Computed values

- Li7Mg (P-6m2): vdW-DF-C09 near-Fermi-level density of states (DOS, window half-width ≈ 0.4 eV) 0.448 states/eV per atom
- SnGeN2 (Ima2), (0 1 0) surface plane, 7.8 Å film: DFT-PBE ionization energy 4.63 eV
- TiSi (Cmmm), Mn substituting for Ti, 1 in 16: DFT-r2SCAN near-Fermi-level density of states (DOS, window half-width ≈ 0.4 eV) 0.572 states/eV per atom, spin polarisation near the Fermi level 2.40 %, total spin moment ms of the cell 3.02 μ_B, maximum atom-resolved spin moment 3.097 μ_B
- In4GaP4As (Cm), (010) surface, 8.2 Å film: PBE+D3(BJ) ionization energy 5.05 eV
- Al2In2GaP5 (Pm): DFT-PBE length of lattice vector a 6.959 Å, cell length b 4.017 Å, cell length c 16.58 Å
- MgCaO2 (R-3m), (10-10) surface, 3.7 Å film: DFT-PBEsol E_surf 1.47 J/m²
- MoWV2O8 (P1): PET-OMat-S (machine-learned potential) (remark: doubtful) bulk elastic modulus 193 GPa
- BaCd2P2 (P-3m1), Ge at the P position (Ge_P), 1 in 12: DFT-PBEsol length of lattice vector a 4.385 Å, cell length c 7.500 Å, average of the 4 shortest interatomic distances from the doping site 2.691 Å, relative change in volume per atom 0.651 %
- PtAuSn2 (P-3m1), (11-20) surface plane, 8.6 Å film: PET-OMAD-S (machine-learned potential) E_surf 0.97 J/m²
- Al3InGa2Te4S4 (Pm): DFT-PBE near-Fermi-level density of states (DOS, window half-width ≈ 0.4 eV) 0.169 states/eV per atom
- A-type La2O3, (0001) surface plane, 6.2 Å film: HSE06@PBE ionization energy 6.75 eV
- CoAl2 (I4/mmm): EAM (force field) (remark: doubtful: it relaxed to a cell whose proportions differ from the given one's by over 8%) volume 15.2 Å^3/atom